DFT results

| crystal | space group | method | atomic volume [Å³/atom] |
|---|---|---|---|
| ordered MnAs0.5Sb0.5 | #187 | PBEsol | 17 |
| FeRu2V5 | #139 | PBEsol | 13 |
| In3ZnAg3 | #194 | PET-OMAD-S (machine-learned potential) | 20 |
| InAgCu2P2O8 | #12 | HSE06 | 12 |